1. cyclo[C(CH<sub>2</sub>CH<sub>3</sub>)CH<sub>2</sub>CH<sub>2</sub>CH<sub>2</sub>CH]* + * → cyclo[C(CH<sub>2</sub>CH<sub>3</sub>)CH<sub>2</sub>CH<sub>2</sub>CHCH]* + H* on CoSi<sub>2</sub>(110) (Co/Si-terminated): harmonic transition-state theory on RPBE//rev-vdW-DF2 (remark: the reactant is unbound in this method, so this means little) log10 of the forward rate constant in s⁻¹ (200 °C) 5.5, log10 of the forward rate constant in s⁻¹ (300 °C) 6.8, log10 of the forward rate constant in s⁻¹ (400 °C) 7.8
2. gas-phase dissociation MgCp(SiH3)⁻ → Mg(SiH3) + Cp⁻: ωB97M-V//ωB97X-D3(BJ) (remark: not checked against measurements) dissociation energy at 0 K 1.98 eV
3. ScAl (Pm-3m), substitutional Pd impurity at the Al site: r2SCAN meta-GGA Bader charge of Pd -1.84 e, magnetic moment of Pd 0 μB, relaxation volume 0.7 Å³, shortest Pd-Sc distance 2.75 Å, shortest Pd-Al distance 2.96 Å
4. Se at the site of a nitrogen dangling bond with three Ga neighbours, near the interface of SiO<sub>2</sub> grown on the polar faces of Al<sub>0.25</sub>Ga<sub>0.75</sub>N, interface 2 (SiO<sub>2</sub> on N-polar Al<sub>0.25</sub>Ga<sub>0.75</sub>N(000-1)), 1.1 Å into the Al<sub>0.25</sub>Ga<sub>0.75</sub>N: HSE06 hybrid DFT (remark: one site in one model; a metastable level; the defect moves or rebonds away from this site; this method missed its lab check) transition level above valence band of Al0.25Ga0.75N (+2/+1) 1.50 eV, transition level above valence band of Al0.25Ga0.75N (+1/0) 1.14 eV